Crystal	System	Theory	Remark	Adsorption energy (negative if bound) [eV]
PCl$_{3}$ adsorbed on the (0001) face of β-Si$_{3}$N$_{4}$ carrying 6.0 × 10¹⁴ cm⁻² NH$_{2}$ and 6.0 × 10¹⁴ cm⁻² NH	coverage 0.67 per nm², intact	HSE06-D3//r2SCAN+rVV10	not checked against measurements	-0.85